Relaxed structures from a DFT study of Au on Al's site in GaAl7N8 (Cm)

They can include metastable forms and reference structures, such as a clean host or a free molecule. Learned potentials proposed many of the starting structures, and made any amorphous part.

A periodic cell (Al27AuGa4N32, charge -4), relaxed in r2SCAN with forces of up to 0.12 eV/Å left:
64
Lattice="-5.0094 -6.2314 -5.3961 5.0094 -6.2314 5.3961 -5.0098 -6.2314 5.3975" pbc="T T T"
Al -5.021 -7.773 -2.714
N -4.398 -9.342 -1.895
Al -2.522 -9.313 -1.876
Al -2.519 -6.176 -1.886
Al -7.521 -9.359 -1.774
N -4.448 -6.212 -1.796
Al -2.485 -3.101 -1.778
N -6.866 -9.175 -0.092
N -2.035 -9.214 -0.125
Ga -4.989 -9.375 -0.008
Al -0.125 -9.305 -0.012
N -2.003 -6.213 -0.017
Ga -0.057 -6.24 -0.01
N -1.901 -3.108 0.034
Ga -9.633 -12.31 0.075
Al -2.572 -7.767 0.846
Au -7.621 -11.161 0.883
N -4.299 -10.926 0.919
Al -2.271 -10.898 0.894
N -0.354 -10.809 0.942
N 0.589 -7.826 0.916
N -4.435 -7.735 0.913
Al -2.525 -4.658 0.888
N 0.583 -4.647 0.886
N 0.594 -1.624 0.92
N -1.94 -7.832 2.579
N -6.893 -13.997 2.675
Al -5.006 -14.024 2.702
N -1.891 -14.01 2.713
Al -4.928 -10.897 2.699
Al -0.102 -10.878 2.728
Al -5.013 -7.784 2.693
Al -0.055 -7.764 2.727
N -1.902 -4.667 2.679
Al -0.006 -4.665 2.667
N -2.02 -10.9 2.875
N -6.733 -10.852 2.988
N -4.382 -6.236 3.504
N 0.688 -6.19 3.454
N -4.427 -15.582 3.615
N -4.384 -12.499 3.581
Al -2.511 -12.484 3.647
N -4.404 -9.298 3.605
Al -2.526 -9.301 3.639
N 0.609 -9.331 3.573
Al -2.449 -6.245 3.62
Al 2.545 -6.229 3.564
N -1.423 -6.84 4.993
Al 0.259 -6.289 5.341
N 2.887 -6.297 5.337
N -1.925 -12.463 5.444
Al -0.026 -12.451 5.403
Al -5.019 -9.333 5.381
Ga -0.073 -9.274 5.408
N -2.007 -9.39 5.451
Al -2.517 -14.047 6.307
Al -2.534 -10.92 6.308
N 0.595 -10.918 6.307
Al 2.555 -7.786 6.312
Al -2.475 -7.655 6.258
N 0.701 -7.823 6.396
N -1.892 -14.027 8.085
N -1.878 -10.889 8.079
Al 0.01 -10.902 8.096

A periodic cell (Al27AuGa4N32, charge -3, atomic moments summing to 0.6 μB), relaxed in r2SCAN with forces of up to 0.10 eV/Å left:
64
Lattice="-5.0094 -6.2314 -5.3961 5.0094 -6.2314 5.3961 -5.0098 -6.2314 5.3975" pbc="T T T"
Al -5.018 -7.773 -2.693
N -4.387 -9.341 -1.876
Al -2.513 -9.31 -1.839
N -4.441 -6.226 -1.765
Al -2.516 -6.183 -1.84
Al -2.479 -3.111 -1.781
N -6.855 -9.153 -0.116
N -2.001 -9.222 -0.083
Ga -9.972 -12.427 0.017
Ga -4.984 -9.365 0.01
Al -0.076 -9.295 -0.018
N -1.985 -6.221 0.021
Ga -0.041 -6.221 -0.011
Al -0.011 -3.103 -0.003
N -1.907 -3.088 0.051
N -4.283 -10.929 0.929
Al -2.253 -10.879 0.913
N -0.25 -10.816 0.925
Al -2.541 -7.767 0.891
N 0.607 -7.808 0.914
N -4.409 -7.736 0.944
Al -2.509 -4.653 0.897
N 0.599 -4.635 0.91
N 0.603 -1.597 0.927
Au -7.712 -11.051 0.993
N -1.896 -7.811 2.648
N -6.896 -13.994 2.694
Al -5.005 -14.002 2.705
N -1.893 -13.995 2.694
Al -4.909 -10.893 2.721
Al -0.024 -10.886 2.722
Al -5.01 -7.782 2.708
Al -0.006 -7.785 2.697
N -1.9 -4.66 2.687
Al -0.004 -4.662 2.69
N -1.968 -10.89 2.854
N -6.693 -10.872 3.076
N -4.38 -6.224 3.541
N 0.634 -6.213 3.538
N -4.421 -15.565 3.598
Al -2.504 -15.568 3.607
N -4.353 -12.492 3.586
N -4.38 -9.29 3.623
Al -2.502 -9.31 3.643
N 0.619 -9.325 3.593
Al -2.47 -6.236 3.585
Al 2.511 -6.233 3.575
Al -2.482 -12.47 3.651
N -1.675 -6.54 5.175
N 3.01 -6.298 5.339
Al -0.013 -12.457 5.425
Ga -0.03 -9.312 5.424
Al 0.104 -6.23 5.386
N -1.909 -12.441 5.455
N -1.97 -9.349 5.452
Al -2.501 -14.042 6.305
Al -2.516 -10.897 6.315
N 0.607 -10.92 6.33
Al 2.518 -7.776 6.312
Al -2.502 -7.707 6.298
N 0.65 -7.767 6.354
N -1.893 -14.018 8.097
N -1.89 -10.891 8.102
Al 0.006 -10.893 8.112

A periodic cell (Al27AuGa4N32, charge -1, atomic moments summing to 0.8 μB), relaxed in r2SCAN with forces of up to 0.16 eV/Å left:
64
Lattice="-5.0094 -6.2314 -5.3961 5.0094 -6.2314 5.3961 -5.0098 -6.2314 5.3975" pbc="T T T"
Al -5.005 -7.784 -2.703
N -4.375 -9.347 -1.863
Al -2.491 -9.35 -1.819
Al -2.513 -6.257 -1.76
N -4.423 -6.231 -1.791
Al -2.486 -3.108 -1.765
N -6.911 -9.118 -0.166
Ga -5.01 -9.345 -0.019
N -1.938 -9.334 -0.023
Al -0.031 -9.305 -0.025
N -1.962 -6.262 0.045
Al -5.007 -6.232 0.012
Ga -0.016 -6.229 -0.003
N -1.896 -3.089 0.044
N -4.401 -10.938 0.926
Al -2.489 -10.896 0.905
N 0.317 -10.844 0.918
N -4.401 -7.758 0.926
Al -2.518 -7.81 0.91
N 0.61 -7.813 0.918
Al -2.494 -4.672 0.897
N 0.606 -4.639 0.917
N 0.623 -1.578 0.917
Au -7.529 -10.867 0.994
N -6.904 -14.02 2.703
Al -5.006 -14.01 2.696
N -1.884 -13.998 2.67
Al -4.973 -10.915 2.741
N -1.927 -10.902 2.725
Al -0.028 -10.894 2.734
Al -5.004 -7.795 2.702
N -1.894 -7.824 2.669
Al -0.002 -7.795 2.698
N -1.898 -4.672 2.691
Al -0.002 -4.673 2.696
N -6.796 -10.928 3.055
Al -2.521 -15.561 3.535
N -4.381 -6.232 3.549
N -4.426 -15.575 3.581
N -4.356 -12.488 3.575
Al -2.476 -12.473 3.612
N -4.395 -9.329 3.61
Al -2.505 -9.339 3.611
N 0.623 -9.342 3.573
Al -2.475 -6.253 3.575
N 0.617 -6.229 3.566
Al 2.503 -6.231 3.578
N -1.787 -6.475 5.246
N -1.896 -12.436 5.414
N -1.954 -9.383 5.41
Al -5.006 -9.338 5.401
Ga -0.009 -9.342 5.408
Al 0.026 -6.256 5.379
N 3.032 -6.231 5.375
Al -2.511 -13.996 6.304
Al -2.511 -10.912 6.307
N 0.622 -10.936 6.319
Al -2.487 -7.795 6.291
N 0.635 -7.768 6.329
Al 2.511 -7.775 6.301
N -1.893 -14.02 8.1
N -1.89 -10.911 8.094
Al 0.007 -10.908 8.094
Ga -0.016 -12.474 10.773

A periodic cell (Al27AuGa4N32, charge +1, atomic moments summing to 2.3 μB), relaxed in r2SCAN with forces of up to 0.12 eV/Å left:
64
Lattice="-5.0094 -6.2314 -5.3961 5.0094 -6.2314 5.3961 -5.0098 -6.2314 5.3975" pbc="T T T"
Al -5.009 -7.786 -2.697
N -4.376 -9.344 -1.856
Al -2.488 -9.353 -1.813
Al -2.527 -6.275 -1.756
N -4.419 -6.229 -1.795
N -6.888 -9.161 -0.106
Ga -4.947 -9.325 -0.016
N -1.93 -9.338 -0.008
Al -0.039 -9.298 -0.029
Al -4.999 -6.225 0.014
N -1.949 -6.237 0.024
Ga -0.001 -6.226 0.003
N -1.893 -3.108 0.028
Au -7.52 -10.923 0.912
N -4.413 -10.932 0.921
Al -2.501 -10.898 0.906
N 0.372 -10.873 0.919
Al -2.503 -7.794 0.912
N 0.614 -7.822 0.921
N -4.387 -7.748 0.93
Al -2.5 -4.67 0.906
N 0.614 -4.642 0.922
N 0.613 -1.583 0.921
N -6.906 -14.014 2.704
Al -5.006 -14.013 2.698
N -1.891 -14.007 2.69
Al -4.935 -10.904 2.729
N -1.929 -10.901 2.712
Al -5.005 -7.791 2.701
N -1.89 -7.81 2.69
Al 0.002 -7.795 2.699
N -1.898 -4.669 2.705
Al 0.004 -4.671 2.698
Al -0.045 -10.902 2.758
N -6.828 -10.907 2.925
Al -2.529 -15.564 3.532
Al -2.502 -6.247 3.534
N -4.421 -15.575 3.594
N -4.373 -12.476 3.57
Al -2.487 -12.469 3.607
N -4.405 -9.332 3.608
Al -2.511 -9.341 3.601
N 0.625 -9.348 3.564
Al 2.508 -9.299 3.645
N -4.388 -6.23 3.559
N 0.604 -6.233 3.577
Al 2.498 -6.222 3.579
N -1.82 -6.424 5.289
N -1.893 -12.445 5.402
Al -5 -9.35 5.405
N -1.948 -9.365 5.396
Ga -0.001 -9.351 5.407
Al 0.078 -6.253 5.382
Ga 4.96 -6.278 5.364
N 3.022 -6.234 5.386
Al -2.517 -13.96 6.326
Al -2.506 -10.908 6.307
N 0.621 -10.934 6.324
Al -2.515 -7.842 6.323
N 0.626 -7.77 6.325
Al 2.509 -7.789 6.307
N -1.896 -14.015 8.102
N -1.894 -10.907 8.094
Al 0 -10.905 8.096

A periodic cell (Al27AuGa4N32, charge +3, atomic moments summing to 0.8 μB), relaxed in r2SCAN with forces of up to 0.13 eV/Å left:
64
Lattice="-5.0094 -6.2314 -5.3961 5.0094 -6.2314 5.3961 -5.0098 -6.2314 5.3975" pbc="T T T"
Al -5.013 -7.788 -2.694
Al -2.48 -9.361 -1.81
N -4.379 -9.345 -1.85
N -4.424 -6.238 -1.791
Al -2.546 -6.306 -1.738
N -6.915 -9.209 -0.108
N -1.973 -12.457 -0.002
N -1.91 -9.353 0.003
Ga -4.928 -9.317 -0.027
Al -4.997 -6.224 0.013
N -1.948 -6.238 0.022
Ga -0.003 -6.221 0.006
N -1.896 -3.11 0.026
Al 0.006 -3.125 0.008
Au -7.452 -10.909 0.914
N -4.444 -10.93 0.926
Al -2.513 -10.899 0.911
N 0.521 -10.875 0.93
N -4.391 -7.756 0.927
Al -2.494 -7.796 0.914
N 0.609 -7.819 0.922
Al -2.504 -4.671 0.901
N 0.616 -4.643 0.922
N 0.605 -1.583 0.923
N -6.91 -14.016 2.707
Al -5.01 -14.011 2.699
N -1.898 -14.012 2.697
Al -4.927 -10.902 2.744
N -1.907 -10.9 2.7
Al -5.01 -7.793 2.701
N -1.895 -7.804 2.698
Al 0 -7.793 2.701
N -1.897 -4.67 2.697
Al 0.005 -4.672 2.692
Al -0.025 -10.903 2.79
N -6.868 -10.913 2.905
Al -2.549 -15.575 3.495
Al -2.521 -6.235 3.502
N -4.427 -15.577 3.586
N -4.382 -12.471 3.569
Al -2.487 -12.468 3.6
N -4.413 -9.336 3.606
Al -2.51 -9.339 3.596
N 0.62 -9.341 3.568
N -4.396 -6.228 3.555
N 0.601 -6.232 3.581
Al 2.504 -6.217 3.578
Al 2.489 -9.274 3.663
N -1.851 -6.372 5.297
Ga -5.053 -6.299 5.349
Al -5.034 -15.509 5.352
N -1.893 -12.454 5.395
N -1.943 -9.353 5.39
Ga 0.004 -9.352 5.408
Al 0.097 -6.253 5.37
Al -2.536 -13.944 6.345
Al -2.515 -10.907 6.315
N 0.617 -10.934 6.32
Al -2.534 -7.855 6.347
N 0.618 -7.762 6.321
Al 2.512 -7.791 6.309
N -1.899 -14.019 8.102
N -1.9 -10.908 8.093
Al -0.01 -10.904 8.087

A periodic cell (Al27AuGa4N32, atomic moments summing to 1.6 μB), relaxed in r2SCAN with forces of up to 0.12 eV/Å left:
64
Lattice="-5.0094 -6.2314 -5.3961 5.0094 -6.2314 5.3961 -5.0098 -6.2314 5.3975" pbc="T T T"
Al -5.013 -7.841 -2.683
N -4.379 -9.39 -1.843
Al -2.492 -9.349 -1.819
Al -2.483 -6.261 -1.775
Al -2.431 -3.102 -1.787
N -4.339 -6.493 -1.617
N -1.958 -12.454 -0.006
N -6.949 -9.325 -0.012
Ga -5.008 -9.331 -0.013
N -1.913 -9.336 -0.012
N -1.934 -6.229 0.024
Ga 0.003 -6.219 0.004
N -1.887 -3.113 0.024
Al 0.013 -3.112 0.018
Al -5.013 -6.265 0.069
Al -7.471 -10.895 0.878
N -4.429 -10.935 0.904
Al -2.542 -10.89 0.861
Al -2.509 -7.791 0.911
N 0.615 -7.811 0.911
Al -2.502 -4.67 0.909
N 0.62 -4.638 0.926
N 0.612 -1.577 0.93
N -4.39 -7.789 0.969
N -6.897 -14.023 2.691
Al -5.01 -14.006 2.68
N -1.9 -14.023 2.701
Au 0.038 -10.999 2.695
N -6.92 -10.917 2.703
Al -5 -10.911 2.7
N -2.144 -10.904 2.696
Al -5.005 -7.792 2.719
N -1.896 -7.794 2.703
Al -0.006 -7.756 2.677
N -1.9 -4.667 2.702
Al -0.002 -4.682 2.697
N -4.379 -6.232 3.539
Al -2.517 -15.576 3.589
N -4.415 -15.549 3.552
N -4.405 -12.47 3.566
Al -2.514 -12.491 3.622
N -4.442 -9.346 3.616
Al -2.543 -9.316 3.611
N 0.709 -9.157 3.647
Al -2.489 -6.228 3.592
N 0.599 -6.219 3.588
Al 2.5 -6.228 3.582
Al -5.021 -15.524 5.339
N -1.907 -12.465 5.413
N -1.956 -9.342 5.396
Ga -0.008 -9.34 5.42
N -1.895 -6.237 5.39
Al 0.003 -6.236 5.381
N -4.319 -17.054 6.052
Al -2.502 -14.019 6.31
Al -2.498 -10.905 6.303
N 0.615 -10.935 6.317
Al -2.501 -7.778 6.304
Al 2.511 -7.785 6.302
N 0.625 -7.738 6.316
N -1.883 -14.008 8.097
N -1.887 -10.909 8.095
Al 0.009 -10.897 8.097
Ga -0.009 -12.469 10.766

A periodic cell (Al27AuGa4N32, charge +2), relaxed in r2SCAN with forces of up to 0.14 eV/Å left:
64
Lattice="-5.0094 -6.2314 -5.3961 5.0094 -6.2314 5.3961 -5.0098 -6.2314 5.3975" pbc="T T T"
Al -5.033 -7.894 -2.706
Al -7.513 -9.362 -1.805
N -4.365 -9.386 -1.825
Al -2.477 -9.359 -1.807
Al -2.445 -6.28 -1.777
Al -2.399 -3.081 -1.796
N -4.396 -6.465 -1.644
N -6.896 -12.457 0.004
N -1.938 -12.459 -0.002
N -6.935 -9.326 -0.006
Ga -4.987 -9.336 0.004
N -1.896 -9.336 0.002
N -1.942 -6.231 0.009
N -1.889 -3.111 0.005
Al -5.034 -6.269 0.109
Al -2.503 -10.898 0.85
N 0.675 -10.781 0.754
Al -7.432 -10.884 0.873
N -4.388 -10.935 0.933
Al -2.5 -7.791 0.911
N 0.624 -7.785 0.902
Al -2.49 -4.668 0.908
N 0.622 -4.629 0.924
N 0.624 -1.569 0.932
N -4.379 -7.781 0.965
Al -0.015 -7.704 2.643
N -6.891 -14.028 2.697
Al -4.992 -14.021 2.681
N -1.899 -14.043 2.698
N -6.951 -10.919 2.709
Al -5.005 -10.912 2.706
N -1.983 -10.949 2.725
Al -4.985 -7.786 2.722
N -1.891 -7.793 2.703
N -1.887 -4.673 2.698
Al 0.006 -4.677 2.698
Au 0.133 -10.996 2.754
N -4.402 -15.563 3.57
N -4.387 -12.464 3.552
Al -2.505 -12.539 3.641
N -4.415 -9.355 3.608
Al -2.52 -9.304 3.623
N 0.691 -9.174 3.566
N -4.365 -6.215 3.563
Al -2.472 -6.221 3.598
N 0.614 -6.22 3.598
Al 2.519 -6.221 3.584
Al -5.02 -15.48 5.337
N -1.905 -12.465 5.418
Ga -4.997 -12.43 5.393
Al -4.989 -9.342 5.412
N -1.943 -9.344 5.397
Ga -0.01 -9.342 5.424
Ga -5.016 -6.244 5.38
Al 0.022 -6.228 5.389
Al -2.493 -14.016 6.313
Al -2.497 -10.905 6.311
N 0.623 -10.934 6.305
Al -2.488 -7.777 6.305
Al 2.52 -7.789 6.298
N 0.63 -7.75 6.303
N -1.867 -14.003 8.099
N -1.878 -10.906 8.095
Al 0.013 -10.893 8.096

A periodic cell (Al27AuGa4N32, charge +2, atomic moments summing to 1.5 μB), relaxed in r2SCAN with forces of up to 0.11 eV/Å left:
64
Lattice="-5.0094 -6.2314 -5.3961 5.0094 -6.2314 5.3961 -5.0098 -6.2314 5.3975" pbc="T T T"
Al -5.032 -7.873 -2.728
Al -7.52 -9.359 -1.81
N -4.372 -9.368 -1.832
Al -2.479 -9.356 -1.812
Al -2.441 -6.266 -1.793
Al -2.415 -3.087 -1.786
N -4.37 -6.426 -1.705
N -6.958 -9.342 -0.007
Ga -5.006 -9.341 -0.008
N -1.9 -9.343 -0.002
N -1.953 -6.234 0.004
Ga 0.002 -6.219 0.006
N -1.896 -3.113 0.011
Al -2.527 -10.898 0.835
Al -7.441 -10.913 0.875
N -4.409 -10.933 0.926
N -4.392 -7.779 0.933
Al -2.506 -7.796 0.904
N 0.613 -7.815 0.915
Al -2.499 -4.67 0.907
N 0.611 -4.643 0.922
N 0.614 -1.588 0.915
N -6.895 -14.026 2.694
Al -4.999 -14.019 2.695
N -1.902 -14.028 2.699
N -6.951 -10.911 2.704
Al -5.017 -10.906 2.704
N -2.04 -10.904 2.712
Al -5.002 -7.787 2.698
N -1.902 -7.79 2.699
Al -0.025 -7.707 2.664
N -1.895 -4.67 2.696
Al -0.003 -4.671 2.697
Au 0.034 -10.898 2.755
N -4.377 -6.235 3.54
N -4.41 -15.574 3.575
N -4.399 -12.459 3.563
Al -2.519 -12.526 3.636
N -4.436 -9.349 3.6
Al -2.548 -9.284 3.629
Al -2.486 -6.221 3.59
N 0.602 -6.21 3.598
Al 2.502 -6.222 3.58
N 0.668 -9.15 3.66
Al -5.021 -15.522 5.349
Ga -5.035 -6.287 5.346
N -1.906 -12.466 5.407
Al -4.999 -9.356 5.407
N -1.962 -9.346 5.402
N -1.89 -6.241 5.391
Al 0.013 -6.235 5.391
N 3.051 -6.232 5.389
Al -0.018 -12.482 5.471
Ga -0.031 -9.328 5.473
N -4.335 -17.11 6.117
Al -2.501 -14.023 6.306
Al -2.507 -10.91 6.309
N 0.614 -10.933 6.307
Al -2.5 -7.78 6.304
Al 2.506 -7.791 6.3
N 0.621 -7.74 6.327
N -1.89 -14.009 8.094
N -1.888 -10.909 8.092
Al 0.005 -10.906 8.096

A periodic cell (Al27AuGa4N32, charge +4), relaxed in r2SCAN with forces of up to 0.28 eV/Å left:
64
Lattice="-5.0094 -6.2314 -5.3961 5.0094 -6.2314 5.3961 -5.0098 -6.2314 5.3975" pbc="T T T"
Al -5.104 -7.98 -2.827
N -4.239 -5.745 -2.705
N -4.383 -9.346 -1.882
Al -2.502 -9.341 -1.876
Al -2.079 -6.233 -1.814
Al -2.385 -3.063 -1.808
N -4.277 -6.423 -1.697
Ga -5.007 -9.234 -0.087
N -6.977 -9.318 -0.02
N -1.962 -9.328 -0.037
N -1.945 -6.212 0.015
Ga 0.014 -6.178 0.042
N -1.883 -3.088 0.012
N -4.606 -10.913 0.841
Al -2.661 -10.882 0.79
Al -6.824 -10.897 0.894
Al -2.521 -7.756 0.911
N 0.612 -7.807 0.909
N -4.391 -7.731 0.91
Al -2.504 -4.635 0.895
N 0.629 -4.619 0.919
N 0.612 -1.584 0.884
Al -4.991 -14.037 2.633
N -2.367 -10.893 2.618
Au -0.389 -10.438 2.631
N -6.878 -14.029 2.654
N -1.917 -14.001 2.693
N -6.802 -10.863 2.728
Al -4.861 -10.865 2.73
Al -5.02 -7.765 2.661
N -1.898 -7.775 2.686
Al 0.003 -7.694 2.679
Al -0.018 -4.67 2.68
N -1.909 -4.646 2.687
N -4.382 -6.196 3.546
Al 2.479 -6.199 3.515
N -4.424 -15.573 3.592
Al -2.529 -15.586 3.592
N -4.478 -12.497 3.572
Al -2.587 -12.493 3.595
N -4.468 -9.274 3.609
Al -2.613 -9.254 3.615
N 0.767 -9.122 3.621
Al -2.482 -6.193 3.583
N 0.601 -6.183 3.555
Al -5.154 -15.293 5.235
Ga -5.158 -6.484 5.212
Al 0.016 -6.295 5.312
N -1.91 -12.442 5.351
Al -5.019 -9.377 5.386
N -1.957 -9.325 5.361
Ga -0.011 -9.325 5.388
N -1.896 -6.243 5.368
N 3.009 -6.202 5.361
Al -0.062 -12.434 5.55
Al -2.505 -14.009 6.287
Al -2.496 -10.874 6.272
N 0.614 -10.906 6.299
Al -2.491 -7.768 6.271
Al 2.483 -7.791 6.285
N 0.625 -7.747 6.293
N -1.877 -13.967 8.055
N -1.895 -10.887 8.059
Al -0.017 -10.879 8.084

A periodic cell (Al27AuGa4N32, charge -2), relaxed in r2SCAN with forces of up to 0.16 eV/Å left:
64
Lattice="-5.0094 -6.2314 -5.3961 5.0094 -6.2314 5.3961 -5.0098 -6.2314 5.3975" pbc="T T T"
Al -4.985 -7.78 -2.684
N -4.366 -9.376 -1.864
Al -2.478 -9.336 -1.816
Al -2.441 -6.238 -1.788
Al -2.437 -3.111 -1.789
N -4.233 -6.515 -1.62
Ga -10 -12.445 0.003
N -6.924 -9.319 -0.012
Ga -4.991 -9.321 -0.029
N -1.892 -9.339 -0.013
Al -4.978 -6.244 0.012
N -1.909 -6.223 0.041
Ga 0.019 -6.235 0.023
N -1.868 -3.114 0.042
Al 0.017 -3.103 0.029
Al -7.455 -10.905 0.9
N -4.439 -10.931 0.857
Al -2.543 -10.893 0.871
Al -2.489 -7.792 0.913
N 0.632 -7.825 0.926
Al -2.491 -4.666 0.913
N 0.641 -4.637 0.925
N 0.635 -1.582 0.928
N -4.372 -7.778 0.962
N -6.866 -14.031 2.684
Al -4.99 -14.016 2.698
N -1.887 -14.024 2.709
Au -0.208 -11.04 2.748
N -6.837 -10.908 2.707
Al -4.898 -10.903 2.7
N -2.386 -10.869 2.687
Al -5.002 -7.78 2.71
N -1.881 -7.787 2.71
Al 0.027 -7.801 2.712
N -1.888 -4.666 2.71
Al 0.012 -4.671 2.695
N -4.367 -6.239 3.532
N -4.402 -15.562 3.565
Al -2.506 -15.572 3.6
N -4.41 -12.499 3.598
Al -2.5 -12.458 3.599
N -4.46 -9.301 3.64
Al -2.552 -9.312 3.609
Al -2.481 -6.229 3.602
N 0.606 -6.204 3.573
Al 2.504 -6.236 3.581
N 0.769 -9.124 3.691
Al -4.981 -15.583 5.386
N -1.891 -12.465 5.409
N -1.945 -9.341 5.399
Ga 0.022 -9.341 5.381
N -1.866 -6.255 5.388
Al 0.022 -6.245 5.374
N 3.059 -6.228 5.382
N -4.249 -17.096 6.045
Al -2.487 -14.022 6.306
Al -2.478 -10.905 6.298
N 0.628 -10.934 6.328
Al -2.483 -7.78 6.306
Al 2.517 -7.783 6.308
N 0.636 -7.733 6.341
N -1.868 -13.999 8.084
N -1.876 -10.907 8.096
Al 0.024 -10.905 8.104

A periodic cell (Al27AuGa4N32, charge -4), relaxed in r2SCAN with forces of up to 0.24 eV/Å left:
64
Lattice="-5.0094 -6.2314 -5.3961 5.0094 -6.2314 5.3961 -5.0098 -6.2314 5.3975" pbc="T T T"
Al -5.043 -7.779 -2.729
N -4.413 -9.345 -1.892
Al -2.524 -9.403 -1.819
Al -2.498 -6.242 -1.808
Al -2.266 -3.106 -1.79
N -4.332 -6.428 -1.737
Ga -5.038 -9.337 -0.06
N -1.918 -9.386 -0.008
Al 0.005 -9.398 0.043
N -6.978 -9.348 -0.049
N -1.954 -6.261 0.026
Al -4.99 -6.229 -0.049
Ga -0.018 -6.266 0.064
N -1.771 -3.211 0.071
Al -2.597 -10.958 0.836
N -4.494 -10.943 0.784
Al -7.477 -10.93 0.909
N -4.371 -7.782 0.89
Al -2.502 -7.827 0.902
Al -2.51 -4.697 0.904
N 0.641 -4.667 0.917
N 0.62 -1.585 0.916
N 0.632 -7.853 0.951
N -1.944 -14.059 2.639
N -2.599 -10.985 2.644
N -6.945 -14.066 2.718
N -6.799 -10.939 2.693
Al -4.727 -10.941 2.687
Al -4.934 -7.788 2.668
N -1.924 -7.781 2.692
N -1.941 -4.665 2.693
Al -0.047 -4.631 2.658
Al -5.076 -14.054 2.753
Al 0.032 -7.936 2.781
Au -0.021 -10.528 2.912
N -4.369 -6.241 3.529
N 0.453 -6.121 3.528
N -4.465 -15.611 3.602
Al -2.567 -15.583 3.558
Al -2.573 -12.537 3.566
Al -2.422 -9.406 3.572
N -4.421 -9.293 3.626
Al 2.325 -6.476 3.612
Al -2.486 -6.238 3.592
N -4.472 -12.572 3.66
N 1.294 -8.375 4.102
Ga 0.014 -9.403 5.185
Al -0.032 -6.286 5.349
N -1.903 -12.484 5.357
Al -4.931 -9.358 5.408
N -2.007 -9.362 5.435
N -1.923 -6.273 5.388
N 3.036 -6.265 5.364
N -4.305 -17.156 6.137
Al 2.353 -7.871 6.121
Al -2.485 -14.036 6.275
Al -2.488 -10.943 6.31
N 0.613 -10.944 6.322
Al -2.501 -7.805 6.314
N 0.502 -7.723 6.44
N -1.757 -14.019 7.973
N -1.934 -10.988 8.113
Al -0.038 -10.938 8.094
Ga -0.021 -12.479 10.77

A periodic cell (Al27AuGa4N32, charge -3, atomic moments summing to 0.6 μB), relaxed in r2SCAN with forces of up to 0.10 eV/Å left:
64
Lattice="-5.0094 -6.2314 -5.3961 5.0094 -6.2314 5.3961 -5.0098 -6.2314 5.3975" pbc="T T T"
Al -4.986 -7.744 -2.685
N -4.372 -9.363 -1.888
Al -2.488 -9.323 -1.824
Al -2.407 -6.23 -1.791
Al -2.381 -3.11 -1.79
N -4.186 -6.538 -1.603
Ga 0.019 -12.428 0.025
N -6.919 -9.303 -0.019
Ga -4.987 -9.303 -0.049
N -1.896 -9.331 -0.024
Al -4.976 -6.226 -0.009
Al 0.023 -3.086 0.042
N -1.899 -6.216 0.052
N -1.857 -3.113 0.057
N -4.463 -10.927 0.779
Al -7.409 -10.9 0.904
Al -2.54 -10.889 0.874
Al -2.494 -7.785 0.908
N 0.637 -7.829 0.931
Al -2.487 -4.662 0.917
N 0.645 -4.631 0.925
N 0.641 -1.566 0.937
N -4.373 -7.767 0.963
N -6.857 -14.032 2.674
Al -4.987 -14.021 2.698
N -1.888 -14.025 2.704
Au -0.195 -10.95 2.739
N -6.78 -10.904 2.706
Al -4.746 -10.898 2.694
N -2.712 -10.866 2.676
Al -4.998 -7.76 2.713
N -1.886 -7.777 2.708
Al 0.024 -7.822 2.705
N -1.89 -4.66 2.714
Al 0.009 -4.666 2.692
N -4.373 -6.222 3.538
N 0.599 -6.207 3.549
N -4.407 -15.568 3.566
Al -2.513 -15.566 3.601
N -4.414 -12.548 3.627
Al -2.466 -12.431 3.584
Al -2.538 -9.324 3.6
Al -2.49 -6.222 3.603
Al 2.495 -6.238 3.573
N -4.479 -9.24 3.674
N 0.835 -9.074 3.717
Al -4.98 -15.587 5.399
Ga -4.984 -12.47 5.424
N -1.892 -12.46 5.416
Ga 0.022 -9.353 5.362
N -1.947 -9.333 5.404
N -1.863 -6.262 5.379
Al 0.021 -6.251 5.351
N 3.055 -6.227 5.371
N -4.198 -17.09 6.02
Al -2.485 -14.016 6.304
Al -2.479 -10.899 6.294
N 0.633 -10.93 6.333
Al -2.482 -7.773 6.306
Al 2.512 -7.779 6.304
N 0.633 -7.732 6.339
N -1.858 -13.985 8.073
N -1.882 -10.901 8.093
Al 0.019 -10.899 8.105

A periodic cell (Al27AuGa4N32, charge -1, atomic moments summing to 0.8 μB), relaxed in r2SCAN with forces of up to 0.14 eV/Å left:
64
Lattice="-5.0094 -6.2314 -5.3961 5.0094 -6.2314 5.3961 -5.0098 -6.2314 5.3975" pbc="T T T"
Al -4.993 -7.799 -2.677
N -4.376 -9.381 -1.855
Al -2.49 -9.342 -1.817
Al -2.481 -6.242 -1.793
Al -2.399 -3.116 -1.794
N -4.3 -6.451 -1.656
Ga -10.013 -12.455 -0.004
N -6.941 -9.322 -0.012
Ga -5.007 -9.326 -0.024
N -1.907 -9.346 -0.012
Al -4.992 -6.257 0.016
N -1.934 -6.23 0.029
Ga -0.005 -6.231 0.015
N -1.881 -3.113 0.037
Al 0.007 -3.106 0.033
Al -7.445 -10.903 0.902
N -4.453 -10.937 0.867
Al -2.566 -10.896 0.87
Al -2.503 -7.796 0.907
N 0.62 -7.82 0.918
Al -2.502 -4.672 0.908
N 0.629 -4.64 0.924
N 0.62 -1.577 0.931
N -4.385 -7.78 0.96
N -6.889 -14.032 2.683
Al -5.012 -14.027 2.691
N -1.893 -14.024 2.706
N -6.856 -10.916 2.705
Al -4.929 -10.916 2.701
N -2.348 -10.915 2.693
Au -0.185 -10.853 2.7
Al -5.007 -7.778 2.711
N -1.895 -7.799 2.707
Al 0.007 -7.789 2.688
N -1.896 -4.672 2.703
Al 0.003 -4.678 2.695
N -4.374 -6.23 3.545
N -4.41 -15.569 3.567
Al -2.51 -15.578 3.594
N -4.431 -12.507 3.588
Al -2.538 -12.493 3.613
N -4.473 -9.314 3.634
Al -2.573 -9.327 3.601
Al -2.485 -6.231 3.597
N 0.599 -6.223 3.579
Al 2.5 -6.235 3.581
N 0.775 -9.158 3.659
Al -5.003 -15.562 5.374
N -1.902 -12.466 5.403
N -1.952 -9.347 5.387
Ga 0.008 -9.347 5.398
N -1.886 -6.252 5.387
Al 0.004 -6.244 5.374
N 3.055 -6.223 5.386
N -4.271 -17.08 6.088
Al -2.497 -14.02 6.305
Al -2.491 -10.91 6.297
N 0.614 -10.939 6.32
Al -2.498 -7.783 6.302
Al 2.514 -7.782 6.307
N 0.626 -7.743 6.323
N -1.875 -14.001 8.087
N -1.888 -10.909 8.094
Al 0.011 -10.904 8.098
